Relaxed structures from a DFT study of an N vacancy near the interface of SiO2 on GaN(1-100)

They can include metastable forms and reference structures, such as a clean host or a free molecule. Learned potentials proposed many of the starting structures, and made any amorphous part.

A periodic cell (Ga80H4N79O70Si35, charge -3), relaxed in r2SCAN:
268
Lattice="12.7344 0 0 0 10.3688 0 -0.7418 0.9081 25.2844" pbc="T T T"
N 10.877 4.707 0.391
Ga 10.892 2.731 0.596
N 4.563 4.837 0.622
Ga 1.374 8.027 0.63
N 10.827 9.89 0.632
N 1.449 10.022 0.595
Ga 1.389 2.783 0.699
N 7.692 4.608 0.68
N 1.387 4.735 0.665
Ga 10.912 7.93 0.652
Ga 7.696 8.015 0.668
Ga 4.573 2.876 0.819
Ga 4.52 8.054 0.835
N 4.604 10.011 0.826
N 7.672 9.988 0.886
Ga 7.714 2.697 0.95
Ga 12.503 0.221 1.522
Ga 9.321 5.366 1.548
Ga 12.477 5.417 1.492
N 12.492 2.173 1.555
Ga 2.95 5.472 1.617
N 9.292 7.311 1.564
N 12.524 7.366 1.561
Ga 9.324 0.212 1.722
Ga 2.963 0.262 1.724
N 2.968 2.214 1.681
N 9.387 2.156 1.71
Ga 6.153 5.422 1.671
N 2.901 7.412 1.683
N 6.138 7.365 1.683
N 6.097 2.201 1.832
Ga 6.128 0.26 1.85
N 12.495 4.757 3.331
Ga 12.506 2.805 3.421
N 2.977 4.778 3.416
N 9.328 4.767 3.394
Ga 9.311 7.967 3.429
N 12.497 9.938 3.361
Ga 2.939 2.829 3.522
Ga 9.362 2.825 3.522
N 6.145 4.788 3.491
Ga 6.126 7.99 3.544
Ga 12.516 7.963 3.454
N 2.949 9.946 3.505
N 9.316 9.927 3.501
Ga 6.131 2.841 3.622
Ga 2.877 7.985 3.572
N 6.128 9.941 3.61
N 1.338 2.131 4.346
N 10.881 7.345 4.274
Ga 1.318 0.165 4.42
Ga 10.938 0.227 4.371
N 7.763 2.184 4.443
N 10.947 2.18 4.381
Ga 1.349 5.41 4.365
Ga 4.53 5.421 4.415
Ga 7.765 5.421 4.391
Ga 10.944 5.418 4.353
N 1.309 7.329 4.424
N 4.522 7.363 4.425
N 7.739 7.364 4.404
Ga 4.509 0.22 4.477
Ga 7.755 0.222 4.462
N 4.523 2.178 4.457
N 1.472 4.622 6.122
Ga 1.377 2.73 6.209
Ga 10.949 2.813 6.233
N 10.952 4.745 6.173
N 4.582 4.771 6.241
N 7.779 4.796 6.227
Ga 11.118 8.048 6.168
N 1.327 9.938 6.239
N 10.878 10.059 6.195
Ga 4.534 2.822 6.284
Ga 7.767 2.845 6.273
Ga 4.491 7.983 6.288
Ga 7.794 8.004 6.256
N 4.535 9.938 6.28
N 7.739 9.957 6.276
Ga 0.818 7.793 6.61
Ga 2.931 5.423 7.124
Ga 6.174 5.432 7.14
Ga 9.418 5.439 7.121
Ga -0.085 5.495 7.07
N 9.432 7.389 7.114
Ga 9.341 0.26 7.152
N 2.968 2.126 7.163
N 6.163 2.186 7.159
N 9.338 2.214 7.192
N 12.511 2.167 7.157
N 2.946 7.343 7.222
N 6.167 7.378 7.154
Ga 2.898 10.526 7.163
Ga 6.13 10.593 7.157
Ga 12.498 10.56 7.168
Ga 9.445 8.026 8.941
Ga -0.214 2.823 8.969
Ga 2.965 2.826 8.954
Ga 6.17 2.841 8.982
Ga 9.351 2.865 9.012
N -0.196 4.755 8.995
N 2.969 4.775 8.978
N 6.188 4.795 8.99
N 9.376 4.811 8.985
Ga 2.939 7.989 9.045
Ga 6.164 8.013 8.989
Ga -0.005 8.059 8.952
N 2.96 9.946 9.018
N 6.153 9.966 8.989
N 9.356 9.983 8.991
N -0.216 10.061 9.058
N 7.809 7.378 9.843
N 1.391 2.18 9.872
N 4.58 2.178 9.868
Ga 4.562 5.449 9.854
Ga 7.794 5.428 9.904
Ga 10.985 5.437 9.902
Ga 1.371 5.472 9.893
N 11.034 7.391 9.904
Ga 1.387 10.59 9.949
Ga 4.548 10.583 9.898
Ga 7.748 10.629 9.861
Ga 10.942 10.639 9.917
N 7.746 2.22 9.951
N 10.917 2.225 9.952
N 4.591 7.393 9.986
N 1.506 7.381 10.228
Ga 1.388 2.883 11.623
Ga 4.558 2.858 11.644
Ga 7.801 8.046 11.621
N 1.373 4.83 11.732
N 4.577 4.814 11.677
Ga 11.003 8.017 11.716
N 4.545 9.965 11.739
N 7.735 9.993 11.677
N 10.953 9.966 11.743
Ga 7.727 2.849 11.792
Ga 10.949 2.879 11.76
N 7.804 4.793 11.785
N 10.922 4.826 11.798
Ga 4.59 8.026 11.832
N 1.405 9.952 11.801
Ga 1.46 8.022 12.043
N 2.965 2.245 12.53
N -0.158 2.163 12.617
N 9.345 2.168 12.646
Ga 2.991 5.435 12.638
Ga 6.164 5.392 12.629
N 6.28 7.349 12.621
N 9.354 7.443 12.641
Ga 9.339 10.601 12.588
N 6.1 2.154 12.719
Ga -0.196 5.387 12.736
Ga -0.194 10.556 12.691
Ga 2.978 10.63 12.729
Ga 6.146 10.553 12.655
Ga 9.363 5.463 12.779
N -0.226 7.339 12.925
N 3.165 7.373 13.173
H 9.365 2.45 13.627
Si 0.048 2.786 14.229
Si 2.91 2.893 14.155
O 6.019 4.431 14.182
O 2.909 4.479 14.161
Si 9.252 8.199 14.239
O 6.127 9.556 14.202
O 9.192 9.796 14.2
H 2.942 10.33 14.217
Si 5.769 2.86 14.304
O -0.199 4.364 14.266
Si 6.413 7.983 14.255
O -0.225 9.637 14.295
Si 12.163 8.089 14.503
O 9.44 5.039 14.581
O 1.52 2.341 14.794
O 4.289 2.393 14.836
Si 3.692 7.472 14.9
O 7.871 7.621 14.897
O 5.279 7.106 15.011
O 10.623 7.764 14.962
O 11.67 1.943 15.061
O 6.693 2.173 15.414
O 3.705 8.914 15.711
O 0.186 7.396 15.76
O 2.913 6.449 15.89
Si 9.352 4.731 16.146
Si 11.373 2.324 16.588
O 10.371 3.557 16.605
O 7.899 4.161 16.555
Si 7.267 2.716 16.808
O 8.247 1.496 17.143
O 9.625 5.899 17.238
O 0.029 2.763 17.277
Si 3.915 9.179 17.299
O 10.789 1.064 17.42
Si 0.115 7.607 17.367
Si 2.813 6.441 17.508
O 0.41 9.188 17.578
O 2.817 10.317 17.675
O 6.268 2.933 18.048
O 1.265 6.617 17.951
O 3.647 7.738 18.015
O 5.306 9.653 18.014
Si 9.367 1.104 18.192
O 3.437 5.123 18.209
O 11.501 7.307 18.194
Si 1.448 10.011 18.485
Si 10.13 6.558 18.612
Si 0.426 2.531 18.818
O 9.036 10.051 18.806
O 0.819 0.993 19.066
O 1.636 3.496 19.138
O 8.951 7.536 19.125
O 9.405 2.263 19.325
O 4.135 2.798 19.383
Si 3.105 4.033 19.367
Si 5.726 2.565 19.512
Si 5.635 9.857 19.614
O 1.829 9.031 19.685
O 11.945 2.956 19.773
Si 8.566 8.919 19.84
O 6.04 1.031 19.867
O 10.433 5.616 19.922
O 6.951 8.995 20.052
Si 10.585 2.407 20.43
O 4.316 9.549 20.527
O 6.376 3.452 20.705
O 3.143 4.655 20.845
Si 2.909 8.772 20.837
O 10.887 0.916 20.938
O 3.282 7.219 20.878
O 8.154 5.351 21.124
O 5.467 5.85 21.215
O 9.431 9.105 21.21
Si 9.754 5.103 21.317
O 10.073 3.516 21.478
Si 6.681 4.811 21.529
Si 3.87 5.898 21.542
O 12.062 8.998 21.77
Si 10.718 9.923 21.8
O 2.064 9.142 22.148
O 10.339 5.787 22.688
Si 0.582 9.294 22.803
O 6.694 4.669 23.14
O 3.449 5.823 23.106
O 0.315 10.881 23.106
O 10.518 10.453 23.296
O 2.618 0.895 23.837
O 8.191 11.054 23.806
O 8.248 6.591 23.904
O 5.407 11.094 23.869
Si 9.856 6.474 24.103
O 5.612 6.797 24.084
Si 6.883 5.841 24.248
O 0.545 8.428 24.152
Si 9.722 1.044 24.293
Si 1.085 1.286 24.278
O 10.062 2.611 24.345
O 10.396 7.948 24.331
O 0.776 2.851 24.36
Si 4.026 6.631 24.383
H 6.943 8.752 24.436
Si 6.84 1.179 24.543
Si 4.013 1.306 24.514
O 4.056 2.904 24.544
O 3.486 8.12 24.518
O 6.935 2.753 24.654
H 0.678 5.983 24.985

A periodic cell (Ga80H4N79O70Si35, charge -2, net moment 1 μB), relaxed in r2SCAN:
268
Lattice="12.7344 0 0 0 10.3688 0 -0.7418 0.9081 25.2844" pbc="T T T"
N 10.876 4.703 0.399
Ga 10.893 2.728 0.596
N 4.551 4.845 0.634
Ga 1.378 8.043 0.624
N 10.838 9.886 0.642
N 1.454 10.036 0.598
Ga 1.39 2.795 0.699
N 7.686 4.607 0.682
N 1.383 4.747 0.673
Ga 10.918 7.928 0.661
Ga 7.706 8.016 0.672
Ga 4.575 2.886 0.819
Ga 4.523 8.062 0.833
N 4.608 10.019 0.828
Ga 7.717 2.697 0.948
N 7.681 9.987 0.895
Ga 12.507 0.23 1.516
Ga 9.313 5.359 1.539
Ga 12.47 5.421 1.487
N 12.496 2.182 1.567
Ga 2.943 5.486 1.625
N 9.302 7.306 1.579
N 12.539 7.372 1.579
Ga 9.334 0.205 1.73
Ga 2.971 0.282 1.712
N 9.39 2.148 1.712
N 2.966 2.235 1.692
Ga 6.15 5.426 1.666
N 2.897 7.428 1.697
N 6.141 7.369 1.681
Ga 6.135 0.265 1.846
N 6.098 2.205 1.833
N 12.489 4.768 3.34
Ga 12.493 2.811 3.425
N 9.309 4.746 3.383
N 2.944 4.816 3.449
Ga 9.319 7.955 3.439
N 12.527 9.953 3.369
Ga 9.363 2.799 3.523
Ga 2.942 2.863 3.523
N 6.127 4.795 3.491
Ga 6.138 7.995 3.532
Ga 12.527 7.983 3.451
N 9.332 9.911 3.515
N 2.954 9.983 3.504
Ga 6.133 2.847 3.617
Ga 2.895 8.023 3.561
N 6.134 9.945 3.61
Ga 10.91 5.388 4.325
N 10.906 7.323 4.277
Ga 1.339 0.249 4.392
Ga 10.958 0.163 4.401
N 10.947 2.124 4.387
N 1.338 2.214 4.383
N 7.759 2.173 4.441
Ga 4.523 5.446 4.414
Ga 7.752 5.407 4.389
Ga 1.316 5.453 4.382
N 7.742 7.35 4.403
N 4.527 7.389 4.424
Ga 4.524 0.246 4.47
Ga 7.763 0.214 4.458
N 4.521 2.202 4.458
N 1.327 7.391 4.483
N 10.843 4.679 6.129
Ga 10.912 2.774 6.223
Ga 1.323 2.858 6.237
N 1.304 4.815 6.217
N 4.534 4.797 6.242
N 7.731 4.769 6.223
Ga 11.141 7.811 6.202
N 10.962 9.891 6.228
N 1.382 10.034 6.217
Ga 4.537 2.849 6.28
Ga 7.764 2.816 6.273
Ga 4.531 8.015 6.276
Ga 7.784 7.993 6.25
N 7.755 9.944 6.27
N 4.546 9.971 6.28
Ga 1.184 8.062 6.494
N 2.937 2.215 7.148
Ga 2.907 5.45 7.141
Ga 6.147 5.43 7.144
Ga 9.351 5.406 7.126
Ga 12.371 5.577 7.104
N 9.386 7.353 7.123
Ga 9.383 10.549 7.147
N 9.334 2.143 7.185
N 6.151 2.189 7.16
N 12.493 2.178 7.154
N 2.971 7.384 7.209
N 6.159 7.377 7.156
Ga 2.944 10.623 7.169
Ga 6.154 10.599 7.159
Ga 12.523 10.588 7.167
Ga 0.052 7.999 8.907
Ga 9.441 7.997 8.949
Ga -0.224 2.838 8.968
Ga 6.171 2.84 8.985
Ga 9.352 2.826 9.007
Ga 2.961 2.851 8.966
N -0.212 4.779 8.981
N 2.962 4.8 8.978
N 6.177 4.792 8.988
N 9.364 4.776 8.982
Ga 6.178 8.012 8.993
N -0.195 10.001 9.017
N 2.973 9.974 9
N 6.16 9.965 8.985
N 9.367 9.954 8.992
Ga 2.973 8.017 9.061
N 7.809 7.359 9.846
N 1.379 2.18 9.86
N 4.573 2.187 9.864
N 7.745 2.207 9.947
N 10.929 2.198 9.942
Ga 7.788 5.408 9.911
Ga 10.963 5.434 9.91
Ga 1.365 5.473 9.9
Ga 4.563 5.452 9.864
N 11.05 7.383 9.887
Ga 1.388 10.584 9.94
Ga 4.562 10.592 9.903
Ga 7.759 10.617 9.86
Ga 10.963 10.603 9.903
N 4.599 7.398 9.982
N 1.524 7.386 10.207
Ga 1.383 2.875 11.624
Ga 4.559 2.857 11.65
Ga 7.806 8.035 11.624
N 1.368 4.826 11.724
N 4.573 4.813 11.678
Ga 11.011 8.007 11.709
N 4.549 9.964 11.734
N 7.74 9.982 11.671
N 10.966 9.955 11.729
Ga 7.727 2.838 11.796
Ga 10.949 2.862 11.756
N 7.799 4.781 11.786
N 10.918 4.811 11.791
Ga 4.596 8.026 11.839
N 1.408 9.949 11.784
Ga 1.461 8.021 12.043
N 2.962 2.24 12.522
N -0.158 2.154 12.613
N 9.348 2.154 12.637
Ga 2.988 5.431 12.642
Ga 6.163 5.386 12.635
N 6.281 7.342 12.616
N 9.362 7.431 12.631
Ga 9.347 10.587 12.579
N 6.1 2.147 12.717
Ga -0.202 5.377 12.736
Ga -0.189 10.549 12.689
Ga 6.153 10.549 12.656
Ga 2.98 10.627 12.723
Ga 9.36 5.451 12.783
N -0.219 7.329 12.915
N 3.159 7.371 13.162
H 9.373 2.432 13.62
Si 0.043 2.774 14.231
Si 2.904 2.884 14.154
O 6.009 4.423 14.18
O 2.897 4.471 14.157
Si 9.259 8.188 14.233
O 6.129 9.55 14.196
O 9.202 9.785 14.188
H 2.934 10.312 14.207
Si 5.766 2.851 14.309
O -0.201 4.354 14.258
Si 6.415 7.976 14.254
O -0.213 9.625 14.283
Si 12.171 8.078 14.5
O 9.438 5.035 14.578
O 1.515 2.326 14.787
O 4.283 2.381 14.827
Si 3.689 7.471 14.902
O 7.875 7.612 14.887
O 5.275 7.098 14.997
O 10.63 7.752 14.95
O 11.665 1.932 15.057
O 6.687 2.164 15.418
O 3.709 8.913 15.707
O 0.193 7.387 15.754
O 2.913 6.444 15.885
Si 9.347 4.724 16.146
O 7.891 4.155 16.544
Si 11.366 2.313 16.586
O 10.364 3.546 16.594
Si 7.262 2.712 16.812
O 8.242 1.491 17.146
O 9.621 5.89 17.236
O 0.02 2.757 17.273
Si 3.914 9.177 17.3
O 10.782 1.053 17.416
Si 0.117 7.597 17.365
Si 2.814 6.433 17.506
O 0.412 9.178 17.572
O 2.813 10.313 17.672
O 1.265 6.606 17.947
O 3.646 7.733 18.009
O 5.305 9.651 18.014
O 6.266 2.936 18.052
Si 9.363 1.101 18.195
O 3.44 5.118 18.208
O 11.5 7.297 18.185
Si 1.444 10.006 18.482
Si 10.128 6.554 18.61
Si 0.424 2.526 18.815
O 9.033 10.052 18.816
O 0.811 0.985 19.06
O 1.639 3.486 19.125
O 8.951 7.535 19.122
O 9.408 2.266 19.322
O 4.137 2.799 19.396
Si 3.103 4.029 19.367
Si 5.727 2.563 19.517
Si 5.636 9.855 19.614
O 1.826 9.028 19.685
O 11.948 2.952 19.777
Si 8.564 8.915 19.843
O 6.044 1.028 19.867
O 10.43 5.616 19.923
O 6.948 8.989 20.055
Si 10.585 2.409 20.431
O 4.315 9.552 20.526
O 6.381 3.448 20.712
O 3.128 4.659 20.845
Si 2.908 8.775 20.837
O 3.28 7.223 20.889
O 10.877 0.919 20.95
O 8.15 5.356 21.132
O 5.46 5.844 21.22
O 9.43 9.097 21.215
Si 9.751 5.102 21.316
O 10.071 3.517 21.48
Si 6.678 4.81 21.53
Si 3.862 5.896 21.542
O 12.064 9.001 21.771
Si 10.715 9.919 21.799
O 2.065 9.152 22.15
O 10.334 5.786 22.693
Si 0.584 9.302 22.8
O 6.69 4.676 23.145
O 3.447 5.821 23.111
O 0.315 10.89 23.108
O 10.523 10.437 23.306
O 2.622 0.903 23.84
O 8.2 11.05 23.817
O 8.248 6.599 23.922
O 5.414 11.093 23.878
Si 9.856 6.472 24.103
O 5.605 6.807 24.103
Si 6.878 5.847 24.247
O 0.544 8.44 24.156
Si 9.733 1.037 24.295
Si 1.088 1.297 24.273
O 10.079 2.603 24.354
O 0.781 2.862 24.367
Si 4.017 6.634 24.384
O 10.412 7.938 24.352
H 6.964 8.751 24.442
Si 6.849 1.178 24.546
Si 4.019 1.313 24.512
O 4.06 2.91 24.549
O 3.469 8.12 24.529
O 6.943 2.753 24.656
H 0.678 5.997 24.993

A periodic cell (Ga80H4N79O70Si35, charge -1), relaxed in r2SCAN:
268
Lattice="12.7344 0 0 0 10.3688 0 -0.7418 0.9081 25.2844" pbc="T T T"
N 10.915 4.697 0.415
Ga 10.924 2.722 0.603
N 4.606 4.829 0.611
Ga 1.406 8.023 0.621
N 10.865 9.882 0.649
N 1.478 10.014 0.603
Ga 1.421 2.776 0.691
N 7.743 4.607 0.699
N 1.415 4.73 0.665
Ga 10.951 7.927 0.678
Ga 7.781 8.007 0.732
Ga 4.614 2.869 0.801
Ga 4.577 8.048 0.8
N 4.641 10.003 0.831
N 7.717 9.978 0.911
Ga 7.755 2.693 0.955
Ga 12.536 0.219 1.514
Ga 12.504 5.408 1.486
N 12.528 2.17 1.573
Ga 9.368 5.362 1.57
Ga 2.997 5.46 1.579
N 12.561 7.36 1.604
Ga 9.366 0.203 1.74
Ga 2.999 0.26 1.702
N 3.004 2.209 1.673
N 9.425 2.151 1.735
Ga 6.194 5.416 1.656
N 9.381 7.309 1.681
N 2.951 7.401 1.653
N 6.185 7.359 1.684
Ga 6.165 0.257 1.847
N 6.131 2.197 1.832
N 12.523 4.762 3.349
Ga 12.531 2.797 3.424
N 3.019 4.767 3.397
N 9.383 4.78 3.435
N 12.525 9.942 3.376
Ga 2.981 2.812 3.502
Ga 9.397 2.827 3.535
N 6.185 4.788 3.489
Ga 2.971 7.995 3.493
Ga 6.183 7.985 3.528
Ga 9.406 7.968 3.546
Ga 12.54 7.978 3.466
N 2.981 9.949 3.501
N 9.363 9.926 3.536
Ga 6.167 2.84 3.612
N 6.163 9.935 3.614
Ga 1.401 5.38 4.304
Ga 1.351 0.159 4.399
Ga 10.972 0.221 4.396
N 1.375 2.12 4.357
N 7.793 2.183 4.449
N 10.98 2.184 4.417
Ga 4.571 5.413 4.396
Ga 7.795 5.42 4.399
Ga 10.985 5.443 4.386
N 1.401 7.327 4.354
N 4.566 7.358 4.414
N 7.78 7.363 4.431
Ga 4.548 0.223 4.462
Ga 7.782 0.223 4.465
N 4.557 2.176 4.453
N 11.004 7.392 4.522
N 1.495 4.657 6.106
Ga 1.401 2.759 6.192
Ga 10.974 2.854 6.246
N 4.603 4.761 6.229
N 7.788 4.783 6.234
N 10.998 4.815 6.222
N 1.318 9.825 6.236
N 10.925 10.023 6.229
Ga 4.556 2.808 6.274
Ga 7.777 2.835 6.274
Ga 1.272 7.735 6.279
Ga 4.54 7.994 6.259
Ga 7.749 8.01 6.269
N 4.54 9.941 6.272
N 7.751 9.965 6.286
Ga 11.017 8.073 6.514
Ga -0.034 5.547 7.011
N 2.967 2.12 7.147
N -0.19 2.187 7.141
Ga 2.988 5.392 7.117
Ga 6.186 5.423 7.149
Ga 9.351 0.265 7.169
N 6.173 2.186 7.167
N 9.368 2.22 7.187
Ga 9.391 5.431 7.155
N 2.981 7.344 7.198
N 6.138 7.371 7.172
N 9.307 7.369 7.191
Ga 2.912 10.526 7.154
Ga 6.137 10.599 7.165
Ga 12.519 10.603 7.166
Ga -0.226 2.882 8.942
N -0.231 4.853 8.909
Ga 12.306 8.11 8.88
Ga 2.948 2.827 8.95
Ga 6.154 2.844 8.99
Ga 9.329 2.862 9.022
N 2.942 4.785 8.96
N 6.16 4.797 8.993
N 9.337 4.803 9.001
Ga 2.894 8.014 9.038
Ga 6.099 8.015 9.008
Ga 9.317 8.028 9.009
N 2.929 9.96 9.001
N 6.122 9.966 8.991
N 9.326 9.994 9.005
N -0.236 10.061 9.026
N 1.355 2.209 9.85
N 4.554 2.186 9.863
N 10.926 2.251 9.934
Ga 4.536 5.444 9.863
Ga 7.755 5.423 9.934
Ga 10.929 5.443 9.921
Ga 1.332 5.498 9.855
N 7.71 7.373 9.883
Ga 1.355 10.605 9.933
Ga 4.523 10.594 9.902
Ga 7.712 10.636 9.881
Ga 10.915 10.662 9.922
N 7.728 2.224 9.957
N 1.284 7.439 9.987
N 4.5 7.394 9.985
N 10.864 7.38 10.008
Ga 1.36 2.907 11.614
Ga 4.532 2.857 11.653
N 4.546 4.814 11.673
N 1.338 4.873 11.685
Ga 7.741 8.052 11.659
N 4.506 9.972 11.73
N 7.696 9.999 11.687
N 10.916 9.987 11.74
Ga 7.696 2.854 11.812
Ga 10.925 2.881 11.767
N 7.771 4.795 11.803
N 10.895 4.823 11.79
Ga 4.54 8.035 11.841
Ga 10.916 8.035 11.788
N 1.361 9.955 11.759
Ga 1.341 8.033 11.931
N 2.926 2.246 12.509
N -0.178 2.177 12.603
N 9.322 2.175 12.645
Ga 2.959 5.438 12.627
Ga 6.126 5.394 12.649
N 6.219 7.351 12.625
Ga 9.298 10.609 12.608
N 6.069 2.156 12.724
Ga -0.231 5.4 12.731
N 9.283 7.446 12.678
Ga -0.225 10.573 12.69
Ga 2.933 10.627 12.715
Ga 6.105 10.56 12.668
Ga 9.333 5.466 12.8
N -0.274 7.353 12.907
N 3.072 7.384 13.098
H 9.354 2.461 13.626
Si 2.872 2.887 14.146
O 2.861 4.474 14.134
Si 0.021 2.794 14.228
O -0.198 4.376 14.243
O 5.98 4.428 14.188
O 6.063 9.557 14.201
O 9.127 9.803 14.21
H 2.867 10.32 14.198
Si 5.735 2.856 14.323
Si 6.342 7.983 14.267
Si 9.186 8.206 14.276
O -0.253 9.648 14.277
Si 12.128 8.105 14.51
O 9.487 5.051 14.584
O 1.487 2.329 14.778
O 4.248 2.383 14.819
Si 3.597 7.49 14.869
O 7.798 7.625 14.919
O 11.631 1.964 15.046
O 5.179 7.098 14.964
O 10.583 7.789 14.957
O 6.643 2.161 15.435
O 3.641 8.927 15.678
O 2.819 6.457 15.839
O 0.146 7.406 15.754
Si 9.371 4.732 16.153
O 7.912 4.142 16.484
Si 11.373 2.319 16.595
O 10.405 3.581 16.632
Si 7.269 2.718 16.808
O 8.246 1.494 17.133
O 9.595 5.903 17.248
O 0.055 2.714 17.256
Si 3.882 9.172 17.277
O 10.777 1.059 17.412
Si 0.083 7.609 17.37
Si 2.765 6.427 17.468
O 0.394 9.186 17.576
O 2.794 10.312 17.67
O 1.225 6.603 17.935
O 3.615 7.718 17.962
O 5.282 9.631 17.985
O 6.314 2.99 18.067
O 3.4 5.105 18.146
Si 9.357 1.09 18.19
O 11.468 7.319 18.191
Si 1.434 9.998 18.491
Si 10.112 6.555 18.626
Si 0.432 2.511 18.811
O 9.033 10.028 18.787
O 0.81 0.974 19.09
O 1.641 3.472 19.142
O 8.93 7.518 19.156
O 9.393 2.236 19.338
Si 3.106 4.034 19.334
O 4.155 2.817 19.359
Si 5.742 2.577 19.509
Si 5.624 9.861 19.582
O 11.931 2.951 19.733
O 1.824 9.003 19.679
O 6.048 1.032 19.815
Si 8.552 8.918 19.841
O 10.442 5.611 19.928
O 6.935 9 20.04
Si 10.592 2.396 20.422
O 4.303 9.583 20.503
O 6.385 3.428 20.736
O 3.159 4.682 20.803
Si 2.917 8.777 20.827
O 10.911 0.913 20.947
O 3.335 7.238 20.883
O 8.18 5.328 21.161
O 5.505 5.841 21.213
O 9.422 9.119 21.211
Si 9.783 5.088 21.327
O 10.102 3.502 21.485
Si 6.703 4.792 21.544
Si 3.906 5.899 21.516
O 12.063 8.982 21.777
Si 10.723 9.916 21.793
O 2.068 9.13 22.146
O 10.381 5.774 22.703
Si 0.589 9.277 22.797
O 3.507 5.807 23.091
O 0.333 10.866 23.115
O 6.701 4.667 23.164
O 10.545 10.433 23.305
O 2.648 0.876 23.849
O 8.227 11.038 23.826
O 8.294 6.577 23.922
O 5.449 11.064 23.893
Si 9.899 6.462 24.108
O 5.663 6.819 24.118
O 0.555 8.416 24.159
Si 9.759 1.031 24.296
Si 1.113 1.273 24.27
Si 6.922 5.841 24.254
O 10.101 2.597 24.367
O 0.803 2.837 24.366
Si 4.072 6.625 24.359
O 10.437 7.932 24.376
Si 4.048 1.292 24.508
O 4.094 2.888 24.538
O 3.515 8.108 24.501
H 7.129 8.697 24.512
Si 6.88 1.164 24.557
O 6.973 2.738 24.671
H 0.695 5.975 24.983
